First-principles data

Task: estimate the PET-OMat-S (machine-learned potential) result for FeO₆OsSr₂ (Fm-3m) (+3% biaxial strain in the (111) plane).
Answer: mean atomic volume 13.0 A^3/atom

Task: estimate the HSE06@PBE result for LiNO₃ (R-3c).
Answer: calculated bandgap 5.21 eV

Q: What does LDA give for PtSSe (C2/m) (-2.4% biaxial strain in the (001) plane)?
A: The strain energy E_s is 15.43 meV atom⁻¹ and the mean biaxial stress (tension positive) is -6.084 GPa.

Q: What does GGA-PBEsol give for C15 Co₂Zr (on the lattice of ZrCr2)?
A: The mean NN distance is 2.637 Å and the Co-site bond length averaged over the 6 nearest neighbours is 2.493 Å.